Calculated properties

| formula | space group | case | method | result |
|---|---|---|---|---|
| tetragonal Hf2TiGe2 | P4/mbm | neutral interstitial C, 30 atoms per supercell | PBEsol | density of states N(E) averaged over approximately EF ± 0.4 eV 0.643 states/eV per atom |
| triclinic Hf4NO | P-1 | neutral interstitial B, 36 atoms per supercell | BEEF-vdW | density of states N(E) averaged over approximately EF ± 0.4 eV 0.452 states/eV per atom |
| hexagonal NaLi3B4C4 | P-6m2 | - | HSE06 | density of states N(E) averaged over approximately EF ± 0.4 eV 0.020 states/eV per atom; Hill-averaged shear modulus GH 113.9 GPa; VRH Young's modulus 274.7 GPa; single-crystal elastic constant C11 619.7 GPa; single-crystal elastic constant C12 93.17 GPa; single-crystal elastic constant C13 -5.35 GPa |
| monoclinic W3Si5C8 | Pm | neutral W vacancy (site 1 of 3), 64 atoms per supercell | r2SCAN | density of states N(E) averaged over approximately EF ± 0.4 eV 0.244 states/eV per atom |